- Mg2Cd3S4Se [Imm2], (100) surface, 8.2 Å film: hybrid DFT (HSE06) average nearest-neighbor distance ⟨d_NN⟩ 2.457 Å, slab thickness between the outermost nuclei 7.285 Å, min. internuclear distance 2.383 Å
- ordered Hf0.75Zr0.25Fe(110) surface [P4/mmm], slab thickness = 4.4 Å: DFT (r2SCAN) average nearest-neighbor distance ⟨d_NN⟩ 2.542 Å, slab thickness between the outermost nuclei 2.652 Å, min. internuclear distance 2.532 Å
- Sc2CoSi2(100) surface [P4/mbm], slab thickness = 15.2 Å: DFT (r2SCAN) average nearest-neighbor distance ⟨d_NN⟩ 2.461 Å, slab thickness between the outermost nuclei 14.38 Å, min. internuclear distance 2.214 Å
- AuAg3(110) surface [Cmcm], slab thickness = 9.9 Å: DFT (r2SCAN) average nearest-neighbor distance ⟨d_NN⟩ 2.821 Å, slab thickness between the outermost nuclei 9.000 Å, min. internuclear distance 2.780 Å
- Pt2GeSi [Pmma], (100) surface, 4.9 Å film: DFT (PBEsol) average nearest-neighbor distance ⟨d_NN⟩ 2.441 Å, slab thickness between the outermost nuclei 2.548 Å, min. internuclear distance 2.424 Å
- Be2Re, film with its surfaces parallel to the (10-10) planes, approximately 11 Å thick, with Zn on the outermost Be sites: DFT (PBEsol) average nearest-neighbor distance ⟨d_NN⟩ 2.271 Å, thickness d from the bottommost to the topmost atom 11.08 Å, distance from a substituent to the closest unsubstituted atom of the slab 2.484 Å
- BaInAs(100) surface [Pnma], slab thickness = 7.8 Å: DFT (r2SCAN) average nearest-neighbor distance ⟨d_NN⟩ 2.772 Å, slab thickness between the outermost nuclei 6.183 Å, min. internuclear distance 2.535 Å
- YCoRuGe2 [I-4m2], (100) surface, 4.0 Å film: DFT (PBEsol) average nearest-neighbor distance ⟨d_NN⟩ 2.459 Å, slab thickness between the outermost nuclei 3.446 Å, min. internuclear distance 2.383 Å
- Mn2Ir, film with its surfaces parallel to the (010) planes, approximately 7 Å thick, with Pt on the outermost Ir sites: DFT (PBEsol) (remark: doubtful) average nearest-neighbor distance ⟨d_NN⟩ 2.469 Å, thickness d from the bottommost to the topmost atom 5.973 Å, distance from a substituent to the closest unsubstituted atom of the slab 2.526 Å
- Mo2SeTe3 [Pm], sheet, 3 layers: r2SCAN+D3(BJ) average nearest-neighbor distance ⟨d_NN⟩ 2.641 Å, thickness d from the bottommost to the topmost atom 17.88 Å, average interlayer distance d 6.997 Å
- Nb3Au2(110) surface [I4/mmm], slab thickness = 4.8 Å: DFT (r2SCAN) average nearest-neighbor distance ⟨d_NN⟩ 2.689 Å, slab thickness between the outermost nuclei 2.625 Å, min. internuclear distance 2.604 Å
- Au4Sn2Bi3(010) surface [C2/m], slab thickness = 4.2 Å: DFT (r2SCAN) average nearest-neighbor distance ⟨d_NN⟩ 2.776 Å, slab thickness between the outermost nuclei 3.317 Å, min. internuclear distance 2.730 Å
- V5GaGe2(101) surface [I4/mcm], slab thickness = 8.5 Å: DFT (r2SCAN) average nearest-neighbor distance ⟨d_NN⟩ 2.469 Å, slab thickness between the outermost nuclei 7.037 Å, min. internuclear distance 2.371 Å
- Ga2Al3AsSb4(010) surface [Cm], slab thickness = 4.3 Å: hybrid DFT (HSE06) average nearest-neighbor distance ⟨d_NN⟩ 2.532 Å, slab thickness between the outermost nuclei 2.956 Å, min. internuclear distance 2.400 Å
- TiS5 [Cmcm], 2D slab, 1-layer: r2SCAN+D3(BJ) average nearest-neighbor distance ⟨d_NN⟩ 2.251 Å, thickness d from the bottommost to the topmost atom 4.792 Å, unit-cell parameter a 3.351 Å, b-axis lattice constant 11.33 Å
- stannite CFTS(100) surface, slab thickness = 5.4 Å: DFT (PBEsol) (remark: not the ground state) average nearest-neighbor distance ⟨d_NN⟩ 2.188 Å, slab thickness between the outermost nuclei 5.085 Å, min. internuclear distance 2.091 Å
- PdNiGe(10-10) surface [P-62m], slab thickness = 16.1 Å: DFT (r2SCAN) average nearest-neighbor distance ⟨d_NN⟩ 2.398 Å, slab thickness between the outermost nuclei 14.73 Å, min. internuclear distance 2.319 Å
- vacancy-ordered double perovskite cesium tellurium chloride(111) surface, slab thickness = 6.0 Å: DFT (r2SCAN) average nearest-neighbor distance ⟨d_NN⟩ 2.790 Å, slab thickness between the outermost nuclei 2.922 Å, min. internuclear distance 2.558 Å
- Zr6CuAs2 [P-62m], (10-10) surface, 12.8 Å film: DFT (r2SCAN) average nearest-neighbor distance ⟨d_NN⟩ 2.728 Å, slab thickness between the outermost nuclei 11.15 Å, min. internuclear distance 2.598 Å
- ZnTiO3 [Cmc21], (010) surface, 6.8 Å film: hybrid DFT (HSE06) average nearest-neighbor distance ⟨d_NN⟩ 1.888 Å, slab thickness between the outermost nuclei 5.064 Å, min. internuclear distance 1.854 Å
- MgLaCu2(10-10) surface [P6_3/mmc], slab thickness = 4.0 Å: DFT (r2SCAN) average nearest-neighbor distance ⟨d_NN⟩ 2.609 Å, slab thickness between the outermost nuclei 3.016 Å, min. internuclear distance 2.534 Å
- MnFe2Ni [R-3m], (11-20) surface, 3.6 Å film: DFT (PBEsol) (remark: doubtful) average nearest-neighbor distance ⟨d_NN⟩ 2.395 Å, slab thickness between the outermost nuclei 2.712 Å, min. internuclear distance 2.326 Å
- Sc5PS4(010) surface [Immm], slab thickness = 10.3 Å: DFT (r2SCAN) average nearest-neighbor distance ⟨d_NN⟩ 2.531 Å, slab thickness between the outermost nuclei 8.113 Å, min. internuclear distance 2.448 Å
- In2Te(001) surface [C2/m], slab thickness = 18.5 Å: DFT (PBEsol) average nearest-neighbor distance ⟨d_NN⟩ 3.050 Å, slab thickness between the outermost nuclei 16.18 Å, min. internuclear distance 3.013 Å